When chalcopyrite cadmium tin arsenide is calculated with r²SCAN, the lattice constant a is 6.144 Å, the lattice constant c is 12.03 Å, the density is 5.574 g/cm³, the mean distance to the nearest neighbour is 2.634 Å, the shortest distance from As to its first shell of neighbours is 2.626 Å and the longest distance from As to its first shell of neighbours is 2.658 Å. Experiment gives it a = 6.092 Å (chalcopyrite, X-ray diffraction) and a density of 5.72 g/cm³ (chalcopyrite).
We ran r²SCAN on In3GaAsSb3 (Pm) and found that its lattice constant a is 7.759 Å, its lattice constant b is 4.488 Å, its lattice constant c is 7.783 Å, its density is 5.554 g/cm³, its mean distance to the nearest neighbour is 2.674 Å and its β of the conventional cell is 109.5 °.
We ran optPBE-vdW on LiTiRuAs (F-43m) (remark: without LO-TO splitting) and found that its highest zone-center phonon frequency is 407 cm⁻¹.
We ran WC on Rb2CdF2Cl2 (I4/mmm) and found that its volume is 23.5 Å³ per atom.